Task: estimate the r²SCAN+rVV10 result for Al2 As1 Sb1 (No. 122).
Answer: As 4s-band center vs. VBM (occupied states) -11.07 eV, arsenic 4p occupation number per atom 3.9 and As 4p-band center vs. VBM (occupied states) -2.93 eV

Q: What does r²SCAN+rVV10 give for La1 Mg3 Sb3 (No. 148)?
A: The Sb 5p-band center vs. VBM (occupied states) is -1.91 eV.

Task: estimate the r²SCAN+U+rVV10 result for Mn3Sn5Br16 (Cm).
Answer: Br 4p-band center vs. VBM (occupied states) -2.53 eV

Task: estimate the r²SCAN+rVV10 result for In2 Se5 Zn2 (No. 160).
Answer: Se 4p-band center vs. VBM (occupied states) -3.19 eV